formula & space group & case & functional & remark & result \\
\hline
Co3Mo3Ta2 & Amm2, orthorhombic & at 3 GPa & DFT-PBEsol & - & density of states N(E) averaged over approximately E_F ± 0.2 eV 1.215 states/eV per atom \\
Fe4Mn & R-3m, rhombohedral & - & DFT (LDA) & doubtful & density of states N(E) averaged over approximately E_F ± 0.2 eV 1.572 states/eV per atom \\
Ni2KSe2 & I4/mmm, tetragonal & -2% biaxial strain in the (001) plane & AM05 & - & density of states N(E) averaged over approximately E_F ± 0.2 eV 1.160 states/eV per atom; strain-induced change in total energy 3.307 meV per atom; ⟨σ_∥⟩ (tension positive) -1.343 GPa \\
VTa4TiC4 & C2/m, monoclinic & +1% biaxial strain in the (001) plane & DFT-PBEsol & - & density of states N(E) averaged over approximately E_F ± 0.2 eV 0.265 states/eV per atom; strain-induced change in total energy 4.055 meV per atom; ⟨σ_∥⟩ (tension positive) 5.462 GPa \\
MoNbN2 & P-3m1, trigonal & +3% biaxial strain in the (11-20) plane, other dimensions held & DFT (LDA) & - & density of states N(E) averaged over approximately E_F ± 0.2 eV 0.436 states/eV per atom \\
SnAu2Ag & Pmm2, orthorhombic & - & DFT-r2SCAN & - & density of states N(E) averaged over approximately E_F ± 0.2 eV 0.269 states/eV per atom \\
hexagonal close-packed calcium & - & started as hcp & DFT-PBE & - & density of states N(E) averaged over approximately E_F ± 0.2 eV 1.179 states/eV per atom; direction-averaged Drude plasma frequency 3.664 eV; intraband plasma frequency ω_p (E ∥ ab) 3.282 eV; Drude plasma energy ħω_p along the c axis 4.328 eV; orientationally averaged ρλ figure of merit 19.58 10⁻¹⁶ Ω m²; ρλ figure of merit for basal-plane transport 25.24 10⁻¹⁶ Ω m² \\
In4P3As & R-3m, rhombohedral & -1.6% biaxial strain in the (10-10) plane & DFT-PBEsol & - & density of states N(E) averaged over approximately E_F ± 0.2 eV 0.481 states/eV per atom; strain-induced change in total energy 4.355 meV per atom; ⟨σ_∥⟩ (tension positive) -2.191 GPa \\
rocksalt lanthanum arsenide & Fm-3m, cubic & - & PBE+SOC & doubtful & density of states N(E) averaged over approximately E_F ± 0.2 eV 0.096 states/eV per atom \\
SbGaPAs & R3m & - & r2SCAN+D3(BJ) & - & density of states N(E) averaged over approximately E_F ± 0.2 eV 0.176 states/eV per atom; average band velocity magnitude at E_F 4.178 10⁵ m/s \\
Cu2Rb2Cl3Br3 & Cm, monoclinic & +2% uniaxial strain along [100] & DFT-PBEsol & - & density of states N(E) averaged over approximately E_F ± 0.2 eV 0.676 states/eV per atom \\
CuAuTi2 & P4mm, tetragonal & - & DFT-PBE & - & density of states N(E) averaged over approximately E_F ± 0.2 eV 0.578 states/eV per atom; average band velocity magnitude at E_F 3.784 10⁵ m/s \\